DFT results

Q: What does DFT-r2SCAN give for a (0 0 1)-oriented surface of Cd₂Os₂Ti₃ (space group I4/mmm, no. 139)?
A: The electron work function is 3.5 eV.

Task: estimate the DFT (LDA) result for the (0001) surface of TaPd3 (space group P63/mmc).
Answer: electron work function 5.2 eV

Q: What does DFT-r2SCAN give for a (0 0 1)-oriented surface of Ge₃HfSc₂ (space group Cmcm, no. 63)?
A: The electron work function is 3.4 eV.

Task: estimate the RPBE result for a (01-15)-oriented surface of In₃Te₂ (space group R-3m, no. 166).
Answer: electron work function 4.3 eV

Task: estimate the DFT-r2SCAN result for a (3 1 0)-oriented surface of PZr₃ (space group P4₂/n, no. 86).
Answer: electron work function 3.2 eV

Q: What does DFT-r2SCAN give for a (1 0 1)-oriented surface of Ga₃Zr (space group I4/mmm, no. 139)?
A: The electron work function is 4.5 eV.

Q: What does DFT-r2SCAN give for a (20-25)-oriented surface of Pd₄Sb (space group R-3m, no. 166)?
A: The electron work function is 4.8 eV.

Task: estimate the DFT-r2SCAN result for a (10-10)-oriented surface of Re₄Ta₃Ti (space group R-3m, no. 166).
Answer: electron work function 4.1 eV

Q: What does DFT-r2SCAN give for a (10-11)-oriented surface of IrRe₃ (space group P6₃/mmc, no. 194)?
A: The electron work function is 4.6 eV.

Task: estimate the DFT-r2SCAN result for a (1 1 2)-oriented surface of Ni₂Si₂Y (space group I4/mmm, no. 139) (no spin).
Answer: electron work function 4.3 eV

Q: What does DFT-r2SCAN give for a (1 1 0)-oriented surface of AgMnS₂ (space group I-42d, no. 122)?
A: The electron work function is 5.8 eV.

Q: What does DFT-r2SCAN give for a (0 0 1)-oriented surface of AgBa₃Cu₅Li (space group P2₁/m, no. 11)?
A: The electron work function is 2.1 eV.

Task: estimate the DFT-r2SCAN result for a (10-10)-oriented surface of Fe₇Mn₂Si₃ (space group P-3m1, no. 164).
Answer: electron work function 4.2 eV

Task: estimate the DFT-r2SCAN result for the (112) surface of CoPtP (space group Pnma) (no spin).
Answer: electron work function 5.1 eV

Q: What does DFT-PBEsol give for a (1 5 0)-oriented surface of AuNNb₂ (space group Cmcm, no. 63)?
A: The electron work function is 3.9 eV.

Task: estimate the DFT-r2SCAN result for the (221) surface of Mo2ZnSi2 (space group P4/mbm).
Answer: electron work function 4.7 eV

Task: estimate the DFT-r2SCAN result for a (0 0 1)-oriented surface of PtTa (space group Pmma, no. 51).
Answer: electron work function 5.1 eV

Task: estimate the r2SCAN+rVV10 result for a (10-14)-oriented surface of Bi₂Na₆O (space group R-3, no. 148).
Answer: electron work function 2.4 eV

Q: What does DFT-PBEsol give for a (0001)-oriented surface of KNO₂Zr₂ (space group P-3m1, no. 164)?
A: The electron work function is 2.6 eV.

Task: estimate the DFT-r2SCAN result for a (1 7 0)-oriented surface of B₃MoTi (space group Cmcm, no. 63).
Answer: electron work function 4.6 eV

Q: What does DFT-r2SCAN give for a (11-20)-oriented surface of Lu₆MgPt₇ (space group R-3, no. 148)?
A: The electron work function is 3.6 eV.

Q: What does DFT-r2SCAN give for a (0001)-oriented surface of Gd₂H₂RbS₂ (space group R-3m, no. 166)?
A: The electron work function is 1.8 eV.

Task: estimate the DFT-r2SCAN result for the (010) surface of YPd (space group Cmcm).
Answer: electron work function 3.0 eV

Q: What does DFT-r2SCAN give for a (1 1 0)-oriented surface of Gd₃In₅ (space group Cmcm, no. 63)?
A: The electron work function is 3.9 eV.